DFT results

Hg₂SeTe [R3m], at 3 GPa
functional: Stillinger-Weber (force field)
lowest q = 0 optical phonon frequency ν_opt (minus sign if imaginary): 40.99 cm-1

Zr₂Nb₃C₂N₃ [I4mm], +3% biaxial strain in the (100) plane
functional: PBE
near-Fermi-level density of states (DOS, window half-width ≈ 0.2 eV): 0.381 states/eV per atom
strain energy: 30.06 meV per atom
average in-plane stress (tensile positive): 13.39 GPa

TlGaCl2Br2 [C2/m]
functional: HSE06@PBE
calculated Eg: 3.0 eV

CoCuSnBi intermetallic [P3m1]
functional: PET-OMat-S (machine-learned potential)
GH: 34.92 GPa
E_Hill: 91.62 GPa
elastic constant C11: 122.7 GPa
elastic constant C12: 69.86 GPa
elastic constant C13: 53.62 GPa
elastic constant C33: 130.8 GPa

Ti₆GaBSb [P-6], at 4 GPa
functional: PBE
cell parameter a: 6.939 Å
lattice constant c: 3.373 Å
density: 5.779 g cm⁻³
avg. NN distance rNN: 2.526 Å
shortest center-to-vertex distance in the Sb coordination polyhedron: 2.771 Å
d_max from Sb to its first coordination shell: 2.780 Å

Cd₃SeTe₂ [P3m1], +0.5% uniaxial strain along [1-100]
functional: PBE
remark: doubtful: the gap is so narrow that the bands may be inverted
hole effective mass (harmonic mean over directions): 0.107 mₑ

NaSn₂As₂ (sodium tin arsenide) [R-3m]
functional: PBE+D3
near-Fermi-level density of states (DOS, window half-width ≈ 0.2 eV): 0.322 states/eV per atom

NbRuCN [P3m1]
functional: PBEsol
near-Fermi-level density of states (DOS, window half-width ≈ 0.2 eV): 0.612 states/eV per atom
average Fermi velocity: 3.109 10⁵ m/s